Computed values

[DFT-HSE06] Cs2RbGaBr4 (Imma): calculated minimum vertical gap between the valence and conduction bands = 4.16 eV, calculated fundamental gap including spin–orbit effects = 4.14 eV
[r2SCAN+U] Ca₂UMoO₆ (R3): calculated minimum vertical gap between the valence and conduction bands = 2.46 eV, calculated fundamental gap including spin–orbit effects = 2.21 eV
[DFT-HSE06] Na2ZnPH (P21/m): calculated minimum vertical gap between the valence and conduction bands = 2.52 eV, calculated fundamental gap including spin–orbit effects = 2.23 eV
[DFT-HSE06] ordered Hg₀.₅Zn₀.₅Se₂C₂N₂ (I4̄): calculated minimum vertical gap between the valence and conduction bands = 3.65 eV, calculated fundamental gap including spin–orbit effects = 3.28 eV, calculated Eg^dir (with SOC) = 3.63 eV
[DFT-HSE06] ordered Ge₀.₄₃₇₅Si₀.₅₆₂₅ (P1): calculated minimum vertical gap between the valence and conduction bands = 1.11 eV, calculated fundamental gap including spin–orbit effects = 0.97 eV
[GW (G0W0@r2SCAN)] orthorhombic vanadium(III) phosphate (Cmcm): calculated minimum vertical gap between the valence and conduction bands = 2.76 eV, calculated fundamental gap including spin–orbit effects = 2.76 eV, quasi-particle pole strength at the valence band top = 0.69, renormalisation factor Z at the conduction-band minimum = 0.70
[DFT-HSE06] CsSeO₂F (P2₁/m): calculated minimum vertical gap between the valence and conduction bands = 4.91 eV, calculated fundamental gap including spin–orbit effects = 4.91 eV
[DFT-HSE06] NaTlNpCl6 (P-31c): calculated minimum vertical gap between the valence and conduction bands = 3.09 eV
[r2SCAN+rVV10] TlAg2RhBr6 (R-3): calculated minimum vertical gap between the valence and conduction bands = 1.43 eV, calculated fundamental gap including spin–orbit effects = 1.27 eV
[DFT-HSE06] tetragonal europium titanate: calculated minimum vertical gap between the valence and conduction bands = 0.52 eV
[DFT-HSE06] RbAgBiBr₆ (C2): calculated minimum vertical gap between the valence and conduction bands = 1.29 eV, calculated fundamental gap including spin–orbit effects = 1.11 eV
[DFT-HSE06] Li₄MnFe₃(BO₃)₄ (P1): calculated minimum vertical gap between the valence and conduction bands = 3.62 eV
[r2SCAN+rVV10] C16H16CuN2O10 (P-1): calculated minimum vertical gap between the valence and conduction bands = 1.45 eV
[DFT-HSE06] rubidium strontium fluoride (P4/mbm): calculated minimum vertical gap between the valence and conduction bands = 8.12 eV, calculated fundamental gap including spin–orbit effects = 8.09 eV
[DFT-HSE06] Ag2HgF6 (P-1): calculated minimum vertical gap between the valence and conduction bands = 2.74 eV, calculated fundamental gap including spin–orbit effects = 2.56 eV
[GW (G0W0@r2SCAN)] SrVO₃ (P2₁/m): calculated minimum vertical gap between the valence and conduction bands = 2.26 eV, calculated fundamental gap including spin–orbit effects = 2.25 eV, magnitude of the valence-band-edge exchange splitting = 2.95 eV, separation of the spin-resolved conduction band edges Ec↑ and Ec↓ = 0.57 eV, quasi-particle pole strength at the valence band top = 0.72, renormalisation factor Z at the conduction-band minimum = 0.71
[r2SCAN+rVV10] C₆H₂₀N₂S₆ (P2/c): calculated minimum vertical gap between the valence and conduction bands = 2.11 eV
[DFT-HSE06] AgCdF₆ (P1̄): calculated minimum vertical gap between the valence and conduction bands = 1.97 eV
[DFT-HSE06] K2Ho2US6 (C2/m) (remark: 4f levels left out): calculated minimum vertical gap between the valence and conduction bands = 2.83 eV
[DFT-HSE06] CsRbAgP (Ama2): calculated minimum vertical gap between the valence and conduction bands = 1.73 eV, calculated fundamental gap including spin–orbit effects = 1.73 eV
[r2SCAN+rVV10] Na₃AgCl₆ (P2₁/c): calculated minimum vertical gap between the valence and conduction bands = 0.66 eV
[DFT-HSE06] Na2TeF6 (P-31m): calculated minimum vertical gap between the valence and conduction bands = 5.41 eV, calculated fundamental gap including spin–orbit effects = 5.19 eV, calculated Eg^dir (with SOC) = 5.21 eV
[DFT-HSE06] RbTbIn₂I₆ (R3) (remark: 4f levels left out): calculated minimum vertical gap between the valence and conduction bands = 3.18 eV
[DFT-HSE06] NaTmMgCl₆ (P3̄1c) (remark: 4f levels left out): calculated minimum vertical gap between the valence and conduction bands = 6.78 eV